formula & symmetry & case & functional & remark & result \\
\hline
orthorhombic TiSi2 & No. 70 & freestanding 0.85 nm thick membrane with (001) surface orientation, made, with a the shortest axis and c the longest, 4 atomic layers & RPBE on rescaled r²SCAN geometries & not checked against measurements & excess energy over the bulk crystal (0 K) 0.369 eV/atom; excess energy per nominal surface area (0 K) 1.77 J/m² \\
intermediate in the gas-phase ligand metathesis Rh(CH2CHCH2)3 + BCl3 → Rh(CH2CHCH2)2Cl + BCl2CH2CHCH2 & - & singlet, with both the old and the new bonds & r²SCAN-D4//ωB97X-D3(BJ) & not checked against measurements & enthalpy at 298 K relative to the separated reactants -87.0 kJ/mol \\
Al2O3 film on the Al0.25Ga0.75N(0001) substrate & - & Al atom (bonded to 3 N at 1.88 to 1.91 Å; 1.9 Å from the defect's centre; 6.0 Å into the Al0.25Ga0.75N from the interface at the Ga face (0001) of Al0.25Ga0.75N) at an N vacancy (charge 0; spin moment 1 μB; 6.1 Å into the Al0.25Ga0.75N from the interface at the N face (000-1) of Al0.25Ga0.75N) in a stack & PBEsol ΔSCF on HSE06 geometries & atoms' shifts narrowly missed their lab check; one small model of the interface; the glass has partly ordered; the mean of any spin-split line; includes a move of the unpaired electrons, which photoemission may not show; the frozen core made Al's shifts 12% off in test molecules & core-level Al 2p binding-energy shift (relative to the same atom without the defect) 0.18 eV \\
reaction NiCp2* → Ni(cyclo[CCHCHCHCH])(Cp)* + H* on Ni/Si-terminated NiSi(111) precovered with 1.9 (Cp) per nm² & - & 1.54 nm² cell & rev-vdW-DF2 & - & C-H distance in the transition state (breaking bond) 1.57 Å; magnitude of the transition state's imaginary frequency (rigid slab) 868 cm-1; net Bader charge on the adsorbate in the transition state -0.86 e; zero-point correction to the forward barrier -0.19 eV \\
O vacancy decorated with 2 H atoms near the amorphous Al2O3/amorphous InGaZn4O7 interface & - & 6.4 Å into the amorphous InGaZn4O7 from interface 1 & r2SCAN meta-GGA & one site in one model; a lower structure may be missing; the passivant doesn't stay bonded at the defect; a nearby site is lower; a lower state of another sort isn't counted; includes a wider rearrangement of the stack; not checked against measurements & binding energy (positive if bound) relative to 2 free H atoms (charge +2 before and after) 6.27 eV \\
ZnO & - & In_i defect, in the lowest form on its migration path & r2SCAN meta-GGA & depends on the cell's size; not checked against measurements & lowest principal value of the elastic dipole (positive if it expands the crystal) (charge +3, Fermi level at the valence band top) 21.2 eV; middle principal value of the elastic dipole (positive if it expands the crystal) (charge +3, Fermi level at the valence band top) 25.7 eV; highest principal value of the elastic dipole (positive if it expands the crystal) (charge +3, Fermi level at the valence band top) 27.6 eV \\
RhAl & Pm-3m & O trapped at a vacancy of Rh, O next to 4 Al and 1 Rh, including the vacancy's formation, O taken from O2 gas, removed Rh referred to the pure element & r2SCAN meta-GGA & not checked against measurements & solution energy (without zero-point energy) -0.10 eV; solution energy (with zero-point energy) -0.09 eV \\
clean Mo(110) & - & surface Mo atom (bonded to 10 Mo, and to F of the adsorbate; level with the adsorbate-free surface's top heavy atom; one of 4 alike) beside intact adsorbed MoF6, coverage 0.89 per nm² & r²SCAN ΔSCF on r²SCAN+rVV10 geometries & its lab check passed, but had no case like this; at best metastable, as a reacted form is lower & core-level Mo 3d5/2 binding energy (from the Fermi level, calibrated to one measured line) 227.81 eV; core-level Mo 3d5/2 binding-energy shift (relative to the substrate's own line) -0.09 eV; initial-state part of the Mo 3d5/2 shift (relative to the substrate's own line) 0.07 eV; final-state (screening) part of the Mo 3d5/2 shift (relative to the substrate's own line) -0.16 eV \\